Computed values

## Ta substituting for W in amorphous W$_{36}$Si$_{14}$N$_{50}$, unweighted average over sites
RPBE on r²SCAN geometries results
remark: not checked against measurements; a learned potential made the glass; some hops don't start from their lowest state; sites were chosen for an easy hop of the host's atom
binding energy with an adjacent tungsten vacancy, positive when binding is favorable: 0.22 eV
energy barrier for hopping into an adjacent W vacancy: 1.27 eV
ΔE$_a$ vs W self-diffusion, vacancy hop (barrier difference − binding): -0.32 eV

## P substituting for W in amorphous Ta$_{40}$W$_{35}$Si$_{25}$, unweighted average over sites
PBEsol on r²SCAN geometries results
remark: not checked against measurements; a learned potential made the glass; only 1 site gave a value; sites were chosen for an easy hop of the host's atom
binding energy with an adjacent tungsten vacancy, positive when binding is favorable: 0.57 eV
ΔE$_a$ vs W self-diffusion, vacancy hop (barrier difference − binding): -1.60 eV

## Ti substituting for W in amorphous Ru$_{46}$W$_{28}$N$_{26}$, unweighted average over sites
PBEsol on r²SCAN geometries results
remark: not checked against measurements; a learned potential made the glass; only 2 sites gave a value; sites were chosen for an easy hop of the host's atom
binding energy with an adjacent tungsten vacancy, positive when binding is favorable: -0.18 eV
energy barrier for hopping into an adjacent W vacancy: 0.69 eV
ΔE$_a$ vs W self-diffusion, vacancy hop (barrier difference − binding): -0.42 eV

## Zr substituting for W in amorphous Ta$_{40}$W$_{35}$Si$_{25}$, unweighted average over sites
r2SCAN meta-GGA results
remark: not checked against measurements; a learned potential made the glass; only 1 site gave a value; sites were chosen for an easy hop of the host's atom
binding energy with an adjacent tungsten vacancy, positive when binding is favorable: -0.26 eV
energy barrier for hopping into an adjacent W vacancy: 1.71 eV
ΔE$_a$ vs W self-diffusion, vacancy hop (barrier difference − binding): -0.81 eV